Pt4Ni2FeMn in I4/mmm, No. 139
functional: DFT-PBEsol
remark: doubtful: the cell and its end members may not have kept one structure
energy of mixing from MnFeNi6 and MnFePt6 in the Fm-3m structure: -39.05 meV/atom